First-principles data

methylated a-SiO2 (SiOCH model) with 2.8 Si-CH3 and 1.4 OH per nm², RuO4 adsorbed on a full inhibitor layer of bis(dimethylamino)dimethylsilane (bound by SiMe2(NMe2)2 + H* → SiC4H12N* + C2H7N; 0.7 per nm²), surface cell area 1.45 nm² by transition-state theory on rev-vdW-DF2//r2SCAN+rVV10 (remark: not checked against measurements; one patch of a glass that a learned potential made; the slab may have a lower form; with estimated vibrations) => activation energy of non-dissociative desorption at 250 °C (Arrhenius) 0.29 eV, log10(k_des/s⁻¹) for molecular desorption at 150 °C 11.9, log10(k_des/s⁻¹) for molecular desorption at 250 °C 12.6, log10(k_des/s⁻¹) for molecular desorption at 350 °C 13.0
clean (0001) surface of ruthenium, (2,4-dimethylpentadienyl)(ethylcyclopentadienyl)ruthenium adsorbed on a full inhibitor layer of butanal (bound by butanal → C4H7O* + ½ H2; 3.8 per nm²), surface cell area 1.57 nm² by transition-state theory on optB88-vdW//r2SCAN+rVV10 (remark: not checked against measurements; with estimated vibrations) => activation energy of non-dissociative desorption at 250 °C (Arrhenius) 0.74 eV, log10(k_des/s⁻¹) for molecular desorption at 150 °C 10.0, log10(k_des/s⁻¹) for molecular desorption at 250 °C 11.7, log10(k_des/s⁻¹) for molecular desorption at 350 °C 12.9
amorphous Si3N4 with surface densities of 4.3 NH2 and 4.3 NH per nm², (ethylcyclopentadienyl)(pyrrolyl)ruthenium adsorbed on a full inhibitor layer of acetic acid (bound by AcOH + NH2* → C2H3O2* + NH3; 4.3 per nm²), less one molecule per cell,, surface cell area 1.16 nm² by transition-state theory on HSE06-D3(BJ)//r2SCAN+rVV10 (remark: not checked against measurements; one patch of a glass that a learned potential made; the slab has a lower form; with estimated vibrations) => activation energy of non-dissociative desorption at 250 °C (Arrhenius) 0.95 eV, log10(k_des/s⁻¹) for molecular desorption at 150 °C 6.6, log10(k_des/s⁻¹) for molecular desorption at 250 °C 8.8, log10(k_des/s⁻¹) for molecular desorption at 350 °C 10.2
clean (110) surface of tungsten, methoxo(methyl)bis(methylcyclopentadienyl)hafnium adsorbed on a full inhibitor layer of aniline (bound by aniline → C6H6N* + ½ H2; 2.0 per nm²), less one molecule per cell,, surface cell area 1.48 nm² by transition-state theory on r2SCAN+rVV10 (remark: not checked against measurements; with estimated vibrations) => activation energy of non-dissociative desorption at 250 °C (Arrhenius) 2.10 eV, base-10 logarithm of the Arrhenius A factor for non-dissociative desorption in s⁻¹ at 250 °C 22.1, log10(k_des/s⁻¹) for molecular desorption at 150 °C -2.9, log10(k_des/s⁻¹) for molecular desorption at 250 °C 1.9, log10(k_des/s⁻¹) for molecular desorption at 350 °C 5.1